RPBE//rev-vdW-DF2 run on Hf(NH)F* on Hf/N-terminated HfN(100) (remark: the same calculation in rev-vdW-DF2 missed its lab check) finished: formation energy ΔEf with respect to solid hafnium and gaseous HF, NH3 and H2 = -2.46 eV
RPBE + a wind-force scattering model run on Ru [P63/mmc], jump of one solute Re atom into a neighboring Ru vacancy, 2.7 Å jump with fractional vector 1, 1, 0 (remark: the same calculation in r2SCAN missed its lab check; its sign is often wrong in transition metals) finished: electron-wind parameter K = ρZ_wind for I ∥ jump vector, counted negative when the wind drives the atom along the electron flow = 185 micro-ohm cm